DFT results

1. ZrSn2S6 (C2/m), 2D sheet, 2 layers: HSE06@PBE calculated band gap Eg 1.9 eV
2. ZnHfO3 (R3c): PBE elastic stiffness constant C33 256.1 GPa, elastic stiffness constant C44 87.37 GPa, νH 0.309, longitudinal wave velocity of the polycrystalline aggregate 6.060 km/s, shear sound speed (polycrystalline) 3.186 km/s, elastic-constant Debye temperature TD 465.0 K
3. Mg5ZnO6 (Cmmm): r2SCAN volume 9 Å³ per atom
4. β-Si3N4 (P63/m), v_Si^0, 28-atom cell, Si-rich: PBEsol ΔEf 11.9 eV
5. hcp Cu(0001) surface, 10.3 Å film: PBE+D3 mean density of states in a window of roughly ±0.2 eV centred on EF 0.291 states/eV per atom
6. ScAlO3(001) surface (C2/m), 17.3 Å film: rigid-ion Morse (force field) surface formation energy 2.3 J/m^2
7. SnGeO4 (P-421m), (100) surface, 4.6 Å film: PBE+D3(BJ) calculated direct band gap 2.638 eV
8. ordered Hf0.5Zr0.5O2 (Pmmn): PBE (remark: doubtful: it includes the strain energy of another functional's geometry) formation energy -3.4 eV atom⁻¹
9. ordered HgSe0.5Te0.5(110) surface (Pmc21), 7.8 Å film: PBEsol avg. NN distance rNN 2.644 Å, geometric slab thickness excluding atomic radii 5.823 Å, minimum interatomic distance 2.546 Å
10. InLiO(110) surface (P4/mmm), 4.1 Å film: LDA surface formation energy 0.7 J/m^2
11. MgZnSSe(11-20) surface (P3m1), 10.1 Å film: PBE avg. NN distance rNN 2.398 Å, geometric slab thickness excluding atomic radii 8.728 Å, minimum interatomic distance 2.287 Å
12. theta-Al2O3 (C2/m), (001) surface, 11.0 Å film: PBE valence band maximum below the vacuum level 6.6 eV